DFT results

(11-20) Ga₄BAs₄Sb surface (#160), 3.9 Å thick by HISS -> computed smallest direct gap 2.442 eV
BaPdS₂ (#63) by AM05 -> computed band gap 0.27 eV
IrNi₂Sb₆ (#162) by vdW-DF-cx -> density of states within about 0.2 eV of the Fermi level 0.330 states/eV per atom
MgHg4STeSe3 (Pm) by r2SCAN -> energy of mixing from MgHg4SSe4 and MgHg4STe4 in the R3m structure 11.18 meV/atom
Be2Zn5S4Se3 (R3m), Sb substituting for Se (site 1 of 3), 1 in 9 by r2SCAN+rVV10 (remark: doubtful: it includes the strain energy of another functional's geometry) -> substitution energy 3.08 eV
BaCu₂Si (#12) by r2SCAN+SOC -> density of states within about 0.4 eV of the Fermi level 0.393 states/eV per atom
(100) Tl₂CdGeS₄ surface (#121), 3.8 Å thick by LDA -> electron affinity 4.92 eV
Pt₂Pd (#139), gallium substituting for platinum (GaPt), substitution level 1/18 by PBEsol -> lattice constant a 2.759 Å, lattice constant c 11.66 Å, mean distance from the doped site to its 12 nearest neighbours 2.733 Å, change in volume per atom -0.288 %